* PuNpCsO6 (C2/m, #12): r2SCAN site moments (Pu) 2.73 μB
* Ir2HfBa3O9 (P6_3/mmc, #194): r2SCAN wavelength (dip in reflectance) 470 nm, reflectance (dip in reflectance) 13 %
* RhNi3Fe2 (Cmmm, #65): r2SCAN permittivity at 633 nm (ε1) -5.3, permittivity at 633 nm (ε2) 34
* ZnAl (P4/nmm): r2SCAN nearest neighbours (Zn–Zn) 2.70 Å, nearest neighbours (Zn–Al) 2.76 Å
* InZrNi2 (Pmma, #51): r2SCAN formation energy -0.4 eV per atom
* GaZnAg6Ba2 (R-3m, #166): r2SCAN states at the Fermi level 0.48 per eV per atom
* BiRhSr4 (C2/c, #15): r2SCAN site moments (Rh) 0.08 μB
* BaLaPd4Sn2 (P-6m2): r2SCAN (remark: metallic, and in good metals electrons carry most of the heat) bulk over shear modulus 2.53, longitudinal sound speed 3.54 km/s, transverse sound speed 1.80 km/s, mean sound speed 2.02 km/s, Debye temperature 208 K, minimum lattice thermal conductivity 0.48 W/(m K)
* Zr6Sb2N (C2/m, #12): r2SCAN mean interband ε2 from 800 to 2500 nm 30
* NpNiPb2O8 (Cmmm, #65): r²SCAN+U formation energy -1.7 eV per atom
* Ca2MgRh4As3 (P-4m2): r2SCAN permittivity at 633 nm (ε1) -2.1, permittivity at 633 nm (ε2) 17
* Pt2LaCa (Amm2, #38): r2SCAN nearest neighbours (Pt–Pt) 2.86 Å, nearest neighbours (La–Pt) 2.98 Å, nearest neighbours (Ca–Pt) 3.04 Å
* o-silicon diphosphide (Pnma, #62): r²SCAN+rVV10 shifted to the HSE06 gap computed onset above band gap 0.28 eV, onset of direct absorption at 10 per μm 3.16 eV, direct absorption at 589 nm 0.41 per μm, efficiency of an ideal solar cell 0.5 μm thick by direct absorption 15.5 %
* GaCo2Sc2 (Immm, #71): r2SCAN quadrupole coupling size (Co) 10.5 MHz, highest NQR line (Co) 2.19 MHz, field gradient Vzz (Ga) 10.6 ×10²¹ V/m², field gradient's asymmetry (Ga) 0.71, quadrupole coupling size (Ga) 44.0 MHz, highest NQR line (Ga) 23.8 MHz
* DyNaP2S6 (P-1, #2): r2SCAN (remark: 4f levels left out) energy above hull 0.0 meV/atom, density 3.23 g/cm³
* Th3GeSe2 (Immm, #71): r²SCAN+rVV10 nearest neighbours (Th–Ge) 2.95 Å, nearest neighbours (Th–Se) 2.98 Å